HSE06-D3(BJ)//r²SCAN+rVV10 run on non-crystalline SiO2 bearing 4.1 surface OH groups per nm², reaction O-H* + O-Ti(C5Me5)(OMe)2* → (O)2Ti(C5Me5)(OMe)* + MeOH (later ligand exchange; following O-H* + Ti(C5Me5)(OMe)3 → O-Ti(C5Me5)(OMe)2* + MeOH; the grafted Ti is bonded to one O of the surface), periodic cell with a 1.45 nm² cross section (remark: one patch of a glass that a learned potential made) finished: calculated band gap of the thin slab before the reaction step (surface states included) = 4.38 eV, E_HOMO − E_vac of the slab before the reaction step = -6.08 eV, slab ε_LUMO referenced to the vacuum level (before reaction) = -1.70 eV, calculated electronic gap of the thin slab model with its surface states in the TS structure = 3.98 eV
HSE06-D3(BJ)//r²SCAN+rVV10 run on otherwise H-covered Si(110), reaction SnH3* + H* → SnH2* + H2(g) (elimination from an adsorbed fragment; the group's H leaves with the other site's H) at two bonded surface atoms (Si-SnH3 and Si-H), 1.25 nm² cell (remark: its k-points omit Γ, so the gap may be too wide; the path's product lies well above the lowest) finished: calculated post-reaction bandgap of the thin slab with surface states included and any volatile product desorbed = 1.26 eV, post-reaction HOMO level of the slab relative to E_vac (any gaseous by-product removed) = -4.87 eV, vacuum-referenced LUMO level of the slab after the step and desorption of any gaseous product = -3.61 eV